Computed values

- SnCaNa2Br6 (space group No. 146), neutral hydrogen interstitial, supercell size: 30 atoms, reference: pure elements: DFT-LDA (remark: doubtful: it includes the strain energy of another functional's geometry) formation energy 1.7 eV
- ZrPtSSe3 (space group Pm), neutral S-on-Se antisite (site 3 of 3), 24-atom cell: evGW0@r2SCAN calculated widest gap near the Fermi level 1.054 eV, calculated gap between filled and empty levels 1.054 eV
- nickel (space group No. 166), neutral hydrogen interstitial, supercell size: 27 atoms, reference: pure elements: GGA-PBEsol (remark: doubtful: it relaxed to a cell whose proportions differ from the given one's by over 8%) formation energy -0.1 eV
- ZrSnSSe3 (space group Pmn21), sheet, 2 layers: r2SCAN+D3(BJ) mean distance to the nearest neighbour 2.612 Å, height between the outermost atoms 9.334 Å, mean spacing of the layers 6.197 Å
- TiCoP (space group Pnma), (010) surface, 7.0 Å film: r²SCAN density of states within about 0.2 eV of the Fermi level 0.827 states/eV per atom
- Pt4SrB (space group No. 191), neutral missing platinum atom (13-fold site), supercell size: 36 atoms, reference: pure elements: MS1 (remark: doubtful: it includes the strain energy of another functional's geometry) formation energy 2.0 eV
- VSi2O6 (space group C2/c): GGA-PBEsol volume 11 Å³/atom
- Ba2SiTeS3 (space group No. 9): DFT-LDA (remark: doubtful: it includes the strain energy of another functional's geometry) formation energy -1.5 eV/atom